Task: estimate the r²SCAN result for Pb2CdSnTe4 [R3m].
Answer: ΔEf -0.42 eV/atom

Task: estimate the MACE-MPA-0 (machine-learned potential) result for LaPdGa [P-6m2].
Answer: ΔEf -0.84 eV/atom

Task: estimate the LDA result for TaNb3PN3 [Cm].
Answer: ΔEf -1.41 eV/atom

Task: estimate the r2SCAN+D3(BJ)-ATM result for Mg2SiO4 [P-3m1] (remark: doubtful: it includes the strain energy of another functional's geometry).
Answer: ΔEf -3.05 eV/atom
Measurements on Mg2SiO4 (Pnma) find a formation enthalpy of -2174 kJ/mol (298 K).

Task: estimate the MS0 result for CdPbTeO6 [P312].
Answer: ΔEf -1.09 eV/atom

Q: What does r²SCAN give for AlSc2In2N5 [Imm2]?
A: The ΔEf is -1.03 eV/atom.

Task: estimate the SOGGA result for TiNbCN [P4mm].
Answer: ΔEf -1.20 eV/atom

Q: What does r2SCAN+SOC give for PtZn3 [P63/mmc]?
A: The ΔEf is -0.38 eV/atom.